{"compound": "RbNaCeBr₆", "space_group": "P-31c", "method": "r2SCAN+rVV10", "average QTAIM charge of Rb [e]": 0.86, "average QTAIM charge of Na [e]": 0.88, "average QTAIM charge of Ce [e]": 2.07, "average QTAIM charge of Br [e]": -0.63}